Calculated properties

* gaseous SiH3(nPr), name: propylsilane: binary-encounter-Bethe (BEB) theory on G0W0 levels//ωB97X-D3(BJ) (remark: not checked against measurements) total electron-impact ionization cross section at 100 eV 12.8 Å², total electron-impact ionization cross section at 200 eV 9.84 Å², total electron-impact ionization cross section at 500 eV 5.62 Å², total electron-impact ionization cross section at 1000 eV 3.37 Å²
* gaseous SnCl3(NSi2H6), name: trichloro(disilylamido)tin: binary-encounter-Bethe (BEB) theory on G0W0 levels//ωB97X-D3(BJ) (remark: not checked against measurements) total electron-impact ionization cross section at 100 eV 22.4 Å², total electron-impact ionization cross section at 200 eV 17.0 Å², total electron-impact ionization cross section at 500 eV 9.63 Å², total electron-impact ionization cross section at 1000 eV 5.74 Å²
* gaseous HfCl3(OSiMe3), name: trichloro(trimethylsiloxo)hafnium: binary-encounter-Bethe (BEB) theory on G0W0 levels//ωB97X-D3(BJ) (remark: not checked against measurements) total electron-impact ionization cross section at 100 eV 27.0 Å², total electron-impact ionization cross section at 200 eV 21.2 Å², total electron-impact ionization cross section at 500 eV 12.3 Å², total electron-impact ionization cross section at 1000 eV 7.39 Å²
* gaseous SiHFI2, name: fluorodiiodosilane: binary-encounter-Bethe (BEB) theory on G0W0 levels//ωB97X-D3(BJ) (remark: not checked against measurements) total electron-impact ionization cross section at 100 eV 13.5 Å², total electron-impact ionization cross section at 200 eV 10.2 Å², total electron-impact ionization cross section at 500 eV 5.77 Å², total electron-impact ionization cross section at 1000 eV 3.45 Å²